| formula | symmetry | case | method | remark | result | expt. |
|---|---|---|---|---|---|---|
| NaFeO2 (sodium iron oxide) | C2/m | under biaxial strain of +2.4% in the (100) plane, other dimensions fixed | AM05 | - | highest spin magnetic moment among all atomic sites 3.824 μB | unstrained NaFeO2 (β, Pna21): ordered moment = 4.2 μB (for Fe, 290 K) |
| ordered Zr0.5Ti0.5Si2 | F222 | uniaxial [010] strain of +1.6% | PET-OMat-S (machine-learned potential) | - | E_strained − E_unstrained 2.403 meV per atom; σ (uniaxial, tension positive) 3.094 GPa | - |
| ordered W0.25Mo0.75O3 | Pm | +0.75% shear, axes [010] and [100] | DFT-LDA | - | harmonic mean of the directional hole effective masses 1.698 m_0 | - |
| TaSbO5 | Pm | uniaxial [010] strain of +3.6% | GGA-PBE | - | wavenumber of the lowest-lying optical phonon at the Brillouin zone centre (negative if imaginary) -215.4 1/cm | - |
| Th-Co-Sn compound ThCo2Sn2 | P4/nmm | ↑↓↑↓ spin stacking of (100) planes | r²SCAN | - | magnetic moment per atom 0.00 Bohr magnetons per atom | - |
| Ru2CSi | P21 | - | MACE-MPA-0 (machine-learned potential) | - | ΔHf 0.10 eV per atom | - |
| fluorite HfO2 | - | - | HSE06@PBE | - | calculated energy gap 5.69 eV | HfO2 (phase not stated): band gap = 5.8 eV (approximate value) |
| ZrTaWN3 (zirconium tantalum tungsten nitride) | P3m1 | pressure: 20 GPa | GGA-PBE | - | calculated energy gap 0.00 eV | - |
| ordered SnS1.5Se0.5 | Ima2 | biaxial ε∥ = +1%, (001) plane | PBE+D3 | doubtful | harmonic mean of the directional hole effective masses 0.742 m_0 | - |
| Ga6Te3Se2S | - | 2D sheet, +2% equibiaxial in-plane strain | HSE06@PBE | doubtful | electron affinity (EA) 4.06 eV | - |
| ZrIrCo5Ge6 | Cmm2 | - | GGA-PBE | doubtful: it includes the strain energy of another functional's geometry | ΔHf -0.30 eV per atom | - |
| TiW2NbSi4 (titanium tungsten niobium silicide) | Pmm2 | uniaxial [010] strain of +1% | BLYP | doubtful: it relaxed to a cell whose proportions differ from the given one's by over 8% | mean atomic volume 16.0 Å³ per atom | - |